[DFT-PBEsol] MnCo7 in Fm-3m, +1% biaxial strain in the (110) plane, other dimensions held: avg. NN distance rNN = 2.458 Å, minimum first-shell distance around Mn = 2.458 Å, longest Mn–neighbour distance in the first coordination sphere = 2.483 Å
[DFT-PBEsol] Hf₂FeCd in P4/mmm, at the lattice parameters of Hf₂FeIn: avg. NN distance rNN = 2.748 Å, average of the 12 shortest interatomic distances from the Cd site = 3.130 Å
[DFT (r2SCAN)] UNi₄Zn in F4̄3m, +2.4% biaxial strain parallel to (001), zero out-of-plane strain: avg. NN distance rNN = 2.544 Å, minimum first-shell distance around Ni = 2.402 Å, longest Ni–neighbour distance in the first coordination sphere = 2.482 Å
[DFT (r2SCAN)] Li₇Al in P1̄, at the lattice parameters of Ag₇Al: avg. NN distance rNN = 2.773 Å, average of the 12 shortest interatomic distances from the Li site = 2.892 Å
[DFT-PBEsol] Fe₃Sn in P6₃/mmc, at the lattice parameters of Fe₃Ga: avg. NN distance rNN = 2.429 Å, average of the 12 shortest interatomic distances from the Sn site = 2.567 Å
[DFT-PBEsol] Pd₆CoAl₂ in Fmmm, +2% biaxial strain parallel to (001), zero out-of-plane strain: avg. NN distance rNN = 2.565 Å, minimum first-shell distance around Al = 2.532 Å, longest Al–neighbour distance in the first coordination sphere = 3.012 Å
[rVV10] SiS in Cmc21, +2.25% uniaxial strain along [100], other dimensions held: avg. NN distance rNN = 2.197 Å, minimum first-shell distance around S = 2.197 Å, longest S–neighbour distance in the first coordination sphere = 2.197 Å
[DFT-PBEsol] KNaThCl₆ in Cm, at the lattice parameters of KNaPuCl₆: avg. NN distance rNN = 2.707 Å, average of the 6 shortest interatomic distances from the Th site = 2.661 Å
[DFT (r2SCAN)] cubic perovskite LaAlO₃, +2% biaxial strain parallel to (001), zero out-of-plane strain: avg. NN distance rNN = 2.069 Å, minimum first-shell distance around O = 1.892 Å, longest O–neighbour distance in the first coordination sphere = 1.930 Å
[rVV10] VS₃ in P1̄, sheared by +1.5% between the [100] and [010] axes: avg. NN distance rNN = 2.224 Å, minimum first-shell distance around V = 2.425 Å, longest V–neighbour distance in the first coordination sphere = 2.629 Å
[DFT-PBEsol] CoNi2PdGe4 in Pm, on the lattice of CoPt2PdGe4: avg. NN distance rNN = 2.405 Å, average of the 10 shortest interatomic distances from the Ni site = 2.676 Å
[DFT-PBEsol] Zn₅HgSe₃Te₃ in P3m1, at the lattice parameters of Cd₅HgSe₃Te₃: avg. NN distance rNN = 2.658 Å, average of the 4 shortest interatomic distances from the Zn site = 2.713 Å